Simulation summary

According to RPBE at r2SCAN's lattice, a pair made of a substitutional carbon impurity at the silicon site and a substitutional magnesium impurity at the silicon site in beta-Si$_{3}$N$_{4}$ (charge 0, C1 symmetry, local vibrational mode: the 3rd highest of 4 found about its light atoms, mostly of atoms other than the defect's C, in a phonon gap) (remark: its lab check passed, but had no case like this; further local modes may be missing) has a harmonic wavenumber of 783 cm-1.
At the PBEsol at r2SCAN's lattice level, a pair made of a substitutional carbon impurity at the oxygen site and a substitutional scandium impurity at the hafnium site in monoclinic HfO$_{2}$ (charge +2, at a 3-fold site of O, C1 symmetry, local vibrational mode: the highest of 2, mainly a stretch of O-C) (remark: its lab check passed, but had no case like this) shows a harmonic wavenumber of 1080 cm-1.
At the r2SCAN+rVV10 level, the band of the rock of CH2 bonded to C and S (mixed with the rock of CH3 bonded to C; one mode per cell) at the reacting site after the step EtSH → SEt* + H* (EtSH dissociates at a bond to H) on bare Cu(111) surface (cell area 0.9 nm²) (remark: such values missed their lab check in r2SCAN+rVV10; the product may have lower forms) shows a harmonic wavenumber of 753 cm-1 and a harmonic wavenumber with D in place of H of 557 cm-1.
At the rev-vdW-DF2 level, the band of the O-H stretch of hydrogen-bonded OH bonded to two Al and Hf (2 modes per cell) at the reacting site before the step O-H* + O-HfCl3* → (O)2HfCl2* + HCl (earlier: HfCl4 binds at O-H and loses Cl as HCl) on hydroxylated α-Al2O3(0001), with 15.3 bridging OH per nm² (1.4 nm² cell) (remark: such values missed their lab check in r2SCAN+rVV10) shows a harmonic wavenumber (intensity-weighted mean) of 3208 cm-1.
According to r2SCAN+rVV10, a gain peak (mostly the antisymmetric C-H stretch of CH3 bonded to Si) in the infrared difference spectrum (after less before, reacting groups only, field normal to the surface, 20 cm-1 line width) of the step O-H* + SiMe3Cl → O-SiMe3* + HCl on OH-terminated amorphous SiO$_{2}$ (4.1 OH nm⁻²) (cell area 1.5 nm²) (remark: such values missed their lab check in r2SCAN+rVV10; one small patch, and a learned potential made the glass; the product may have lower forms) has a harmonic wavenumber of 3098 cm-1.
At the RPBE at r2SCAN's lattice level, a pair made of a substitutional oxygen impurity at the arsenic site and an interstitial hydrogen atom in AlAs (charge 0, Cs symmetry, local vibrational mode: the highest of 10 found about its light atoms, mainly a stretch of Al-H) (remark: further local modes may be missing; rough, as the stretch pulls hard on its neighbours) shows a harmonic wavenumber (64-site cell, one k-point) of 1631 cm-1.
According to r2SCAN meta-GGA, a pair made of a substitutional carbon impurity at the sulfur site and an interstitial hydrogen atom in 2H-MoS$_{2}$ (2H polytype, at the measured lattice, charge -1, C3v symmetry, local vibrational mode: the 3rd highest of 5) has a harmonic wavenumber of 627 cm-1, a harmonic wavenumber (D in place of the defect's H) of 605 cm-1 and a harmonic wavenumber (¹³C in place of ¹²C at the defect's C) of 607 cm-1.
According to HSE06 at r2SCAN's lattice, In on Ga's site next to interstitial H in wurtzite GaN (P63mc) (charge -1, Cs symmetry, local vibrational mode: the 2nd highest of 3) has a harmonic wavenumber (72-site cell, one k-point) of 1391 cm-1.
According to ωB97X-D3(BJ), gaseous Se(OH)⁻ (singlet, anion of: hydroxoselenium) has a harmonic wavenumber (mode 1 of 3 in ascending order) of 576 cm-1, a harmonic wavenumber (mode 2 of 3 in ascending order) of 1020 cm-1 and a harmonic wavenumber (mode 3 of 3 in ascending order) of 3897 cm-1.
According to r2SCAN meta-GGA, a substitutional oxygen impurity in Si (charge -1, C2v symmetry, local vibrational mode: the 2nd highest of 2, mostly of atoms other than the defect's O) has a harmonic wavenumber of 556 cm-1, a harmonic wavenumber (64-site cell, one k-point) of 550 cm-1 and a harmonic wavenumber (¹⁸O in place of ¹⁶O at the defect's O) of 554 cm-1.
At the ωB97X-D3(BJ) level, gaseous ScOCl (name: chlorooxoscandium) shows a harmonic wavenumber (mode 1 of 3 in ascending order) of 129 cm-1, a harmonic wavenumber (mode 2 of 3 in ascending order) of 397 cm-1 and a harmonic wavenumber (mode 3 of 3 in ascending order) of 1020 cm-1.
At the RPBE at r2SCAN's lattice level, C on Si's site next to interstitial C in 4H-SiC (P63mc) (4H polytype, charge -1, Cs symmetry, local vibrational mode: the 2nd highest of 2) shows a harmonic wavenumber of 1090 cm-1.
According to HSE06 at r2SCAN's lattice, the oxygen self-interstitial in ZnO (charge 0, C1 but nearly Cs symmetry, local vibrational mode: the 3rd highest of 4, an asymmetric Zn-O-Zn stretch) (remark: its lab check passed, but had no case like this; may lie within the host's longitudinal optical band) has a harmonic wavenumber of 612 cm-1.
According to r2SCAN+rVV10, a gain peak (mostly the scissor of NH2 bonded to Al and N) in the infrared difference spectrum (after less before, reacting groups only, field normal to the surface, 20 cm-1 line width) of the step N2H4(g) → N2H3* + H* (at two bonded surface atoms (bare Al and bare N)) on clean AlN(10-10) (cell area 1.2 nm²) (remark: the product may have lower forms) has a harmonic wavenumber of 1631 cm-1.
At the rev-vdW-DF2 level, the band of the Ge-H stretch of GeH bonded to three Ge (4 modes per cell) at the reacting site after the step Ge-H* + Hf(NEtMe)4 → Ge-Hf(NEtMe)3* + HNEtMe on H-terminated Ge(100)-(2×1) (one H per dimer atom) (cell area 1.3 nm²) (remark: the product may have lower forms) shows a harmonic wavenumber (intensity-weighted mean) of 1946 cm-1.
According to DFT (PBEsol), the band of the Ru-O stretch of O bonded to Mo and Ru (one mode per cell) at the reacting site after the step MoO2Cl2 → MoOCl2* + O* on bare Ru(0001) surface (cell area 1.0 nm²) (remark: such values missed their lab check in r2SCAN+rVV10; the product may have lower forms) has a harmonic wavenumber of 382 cm-1.
At the PBEsol at r2SCAN's lattice level, an interstitial hydrogen atom in hexagonal La$_{2}$O$_{3}$ (P$\bar{3}$m1) (charge +1, Cs symmetry, local vibrational mode: the 2nd highest of 3, a bend or wag of H across its bond to O) (remark: the structure may be metastable in r2SCAN) shows a harmonic wavenumber of 1172 cm-1.
At the ωB97X-D3(BJ) level, gaseous AlHBr2⁺ (doublet, cation of: dibromohydridoaluminium) shows a harmonic wavenumber (mode 1 of 6 in ascending order) of 146 cm-1, a harmonic wavenumber (mode 2 of 6 in ascending order) of 322 cm-1, a harmonic wavenumber (mode 3 of 6 in ascending order) of 411 cm-1, a harmonic wavenumber (mode 4 of 6 in ascending order) of 439 cm-1, a harmonic wavenumber (mode 5 of 6 in ascending order) of 468 cm-1 and a harmonic wavenumber (mode 6 of 6 in ascending order) of 2117 cm-1.
According to r2SCAN+rVV10, the band of the O-H stretch of hydrogen-bonded OH bonded to two Ga (the 4th highest in wavenumber of 4 such; 2 modes per cell) on hydroxylated (010) face of β-phase Ga$_{2}$O$_{3}$ with singly coordinated OH at 5.8 nm⁻² and bridging OH at 5.8 nm⁻² (cell area 1.4 nm²) (remark: such values missed their lab check in r2SCAN+rVV10; noisy force constants) has a harmonic wavenumber (intensity-weighted mean) of 2932 cm-1 and a harmonic wavenumber with D in place of H of 2143 cm-1.
At the ωB97X-D3(BJ) level, gaseous FeOF2⁻ (sextet, anion of: difluorooxoiron) shows a harmonic wavenumber (mode 1 of 6 in ascending order) of 165 cm-1, a harmonic wavenumber (mode 2 of 6 in ascending order) of 166 cm-1, a harmonic wavenumber (mode 3 of 6 in ascending order) of 184 cm-1, a harmonic wavenumber (mode 4 of 6 in ascending order) of 529 cm-1, a harmonic wavenumber (mode 5 of 6 in ascending order) of 541 cm-1 and a harmonic wavenumber (mode 6 of 6 in ascending order) of 848 cm-1.
At the r2SCAN meta-GGA level, a pair made of a substitutional aluminum impurity at the gallium site and a substitutional silicon impurity at the gallium site in InGaZnO$_{4}$ (P2/m) (Ga and Zn ordered in rows, charge +1, C1 but nearly Cs symmetry, local vibrational mode: the 5th highest of 6) (remark: its lab check passed, but had no case like this) shows a harmonic wavenumber of 789 cm-1, a harmonic wavenumber (³⁰Si in place of ²⁸Si at the defect's Si) of 785 cm-1 and a harmonic wavenumber (¹⁸O in place of ¹⁶O at an O 1.74 Å from the defect's Al) of 765 cm-1.
At the r2SCAN meta-GGA level, Si on In's site next to interstitial H in bixbyite In2O3 (Ia-3) (charge +2, C1 symmetry, local vibrational mode: the 2nd highest of 7, a bend or wag of H across its bond to O) shows a harmonic wavenumber of 1010 cm-1 and a harmonic wavenumber (¹⁸O in place of ¹⁶O at an O 0.98 Å from the defect's H) of 1008 cm-1.
At the ωB97X-D3(BJ) level, gaseous W(NH2)⁻ (quintet, anion of: amidotungsten) shows a harmonic wavenumber (mode 1 of 6 in ascending order) of 350 cm-1, a harmonic wavenumber (mode 2 of 6 in ascending order) of 549 cm-1, a harmonic wavenumber (mode 3 of 6 in ascending order) of 586 cm-1, a harmonic wavenumber (mode 4 of 6 in ascending order) of 1532 cm-1, a harmonic wavenumber (mode 5 of 6 in ascending order) of 3475 cm-1 and a harmonic wavenumber (mode 6 of 6 in ascending order) of 3566 cm-1.